Simulation summary

crystal & case & functional & remark & lower limit of log10 of the uptake rate on H-terminated Si over that on SiO2 (150 °C) & lower limit of log10 of the uptake rate on H-terminated Si over that on SiO2 (250 °C) & lower limit of log10 of the uptake rate on H-terminated Si over that on SiO2 (350 °C) & upper limit of log10 of the uptake rate on H-terminated Si over that on SiO2 (150 °C) & upper limit of log10 of the uptake rate on H-terminated Si over that on SiO2 (250 °C) & upper limit of log10 of the uptake rate on H-terminated Si over that on SiO2 (350 °C) \\
\hline
(100)-oriented Si substrate (2×1, every dimer atom bonded to one H) relative to an amorphous SiO₂ substrate (4.1 OH/nm²) & initial uptake of HfCl4 after the inhibitor trimethoxy(propyl)silane (100 Pa; a layer with a one-molecule gap in each cell wherever it stays), at 10 Pa precursor & transition-state theory on rev-vdW-DF2//r2SCAN+rVV10 (no better than guessing on published processes) & this method missed its lab check on sticking probabilities; first steps on ideal surfaces, not a film's selectivity; one patch of a glass that a learned potential made; the limits are for a further step that takes 1 s or no time; the slab has a lower form; this approach missed its lab check on selectivity & -19.7 & -16.4 & -13.8 & -13.4 & -11.3 & -9.5 \\